Calculated properties

According to PBE0-D3(BJ)/SMD//B3LYP-D4, the aqueous cleavage of the Si-Si bond of Si(OH)-Si across the dimer of a nine-atom cage cut from Si(100) and capped with H (a cluster model of silicon) by HF (associative pathway, 3 additional explicit waters, etchant concentration 1 mol/L) (remark: this method missed its lab check; in ωB97M-V/SMD it lies below a neighboring minimum, so is no barrier from that side) has a free energy of TS1 with respect to the isolated reactants at 25 °C (Si–F formation with 2 H transfers) of 51.7 kJ/mol.
According to scalar-relativistic r2SCAN, an isolated pair of neutral V and Pb atoms (lowest electronic state found) has an energy gap between the two lowest electronic configurations found at 1.8 Å of 0.21 eV, an energy gap between the two lowest electronic configurations found at 2 Å of 0.13 eV, an energy gap between the two lowest electronic configurations found at 2.2 Å of 0.01 eV and an energy gap between the two lowest electronic configurations found at 2.4 Å of 0.05 eV.
At the r2SCAN+rVV10 level, Si/C co-substituted wurtzite Al0.67Sc0.33N (4.17% of cation sites Si, 4.17% of anion sites C) (cell and ions relaxed to zero stress, single Al30Sc16Si2C2N46 SQS cell) shows an effective coordination number of N of 3.7, a mean N bond length of 1.937 Å, an effective coordination number of C of 3.9 and a mean C bond length of 1.991 Å.
According to ωB97M-V//ωB97X-D3(BJ), the gas-phase dissociative electron attachment e⁻ + (SiMeCl2)2 → SiMeCl2⁻ + SiMeCl2 (parent molecule: 1,1,2,2-tetrachloro-1,2-dimethyldisilane) (remark: not checked against measurements) has a reaction threshold energy from thermochemistry at 0 K of 1.16 eV.